Calculated properties

DFT-r2SCAN run on Hf1 O6 Sn1 Sr2 (I4/m), -1% [110] uniaxial strain (remark: doubtful) finished: hole effective mass (harmonic mean over directions) = 2.106 m_e
DFT-PBE run on C2 O6 Ti1 (C222) finished: hole effective mass (harmonic mean over directions) = 2.203 m_e